[DFT (r2SCAN)] CaMo2Al4H (I4/mmm): mean atomic volume = 15 Å³ per atom